Formula, System, Theory, Remark, "ΔΦe, positive for increasing effective work function [eV]"
Si_Ti in the TiN(001)–m-HfO2(010)–TiN(001) capacitor stack with 3.7 surplus O per nm², "in the electrode's outer plane at interface 1, at a site bonded to 5 N + 1 O, 9.4×10¹³ per cm²", LAK, one site in one model; only its sign was checked against measurements, -0.08